Computed values

r²SCAN gives Nb7Rh6 (0001) in R-3m, rhombohedral a specific surface energy of 2.36 J m-2.

r²SCAN predicts that ordered Ti3Sn0.75Ge0.25O8 (010) in C2, monoclinic has a specific surface energy of 1.27 J m-2.

r²SCAN predicts that Zn4BeS5 (116) in I-4m2, tetragonal has a specific surface energy of 0.66 J m-2.

r2SCAN+rVV10 predicts that K2NiF4-type Ca2GeO4 (001) has a specific surface energy of 1.16 J m-2.

r²SCAN gives the (321) surface of Cs16ClF15 in Fm-3m (remark: perhaps lowered by a distortion) a specific surface energy of 0.19 J m-2.

r2SCAN+rVV10 predicts that Na2Se2O7 (100) in P-1, triclinic has a specific surface energy of 0.26 J m-2.

r²SCAN predicts that ordered MgGa1.75Al0.25SnN4 (114) in I-4, tetragonal has a specific surface energy of 1.92 J m-2.

r2SCAN+rVV10 predicts that Nd5Bi4Te (001) in I4/m, tetragonal has a specific surface energy of 0.65 J m-2.

r²SCAN gives Hf2N (0001) in P-3m1, trigonal a specific surface energy of 2.42 J m-2.

r2SCAN+rVV10 gives Tl2CdBr2Cl2 (112) in I4/mmm, tetragonal a specific surface energy of 0.27 J m-2.

r²SCAN predicts that Ta3Nb2B6 (101) in Cmmm, orthorhombic has a specific surface energy of 3.08 J m-2.

r²SCAN predicts that the (013) surface of Th2S3-type Ti2O3 in Pnma has a specific surface energy of 1.48 J m-2.

r²SCAN gives TiGe2 (10-11) in P6222, hexagonal a specific surface energy of 1.25 J m-2.

r²SCAN gives the (132) surface of MgNiIn4 in Cmcm (no spin) (remark: perhaps lowered by a distortion) a specific surface energy of 0.65 J m-2.

r²SCAN predicts that Ti3Cu4Al2 (100) in Cmcm, orthorhombic has a specific surface energy of 2.07 J m-2.

r²SCAN predicts that the (111) surface of UFeAl in Amm2 has a specific surface energy of 1.68 J m-2.

r²SCAN predicts that Co14Cu (210) in P42/mnm, tetragonal has a specific surface energy of 2.39 J m-2.

r2SCAN+D4 gives Pt2Te3 (0001) in R-3m, rhombohedral a specific surface energy of 0.22 J m-2.

r²SCAN predicts that Zr3SbN (150) in Cmcm, orthorhombic has a specific surface energy of 1.45 J m-2.

r2SCAN+rVV10 gives Al2(CN2)3 (11-20) in R-3c, rhombohedral a specific surface energy of 0.81 J m-2.

r²SCAN predicts that CaPtZn2 (010) in Cmcm, orthorhombic has a specific surface energy of 0.75 J m-2.

r²SCAN gives AgCuHgSnSe4 (213) in I-4, tetragonal a specific surface energy of 0.37 J m-2.

r²SCAN predicts that the (111) surface of ZrZn2Ge in P4/mmm has a specific surface energy of 1.17 J m-2.

r²SCAN predicts that Lu2Zr2O7 (110) in C2/m, monoclinic has a specific surface energy of 1.31 J m-2.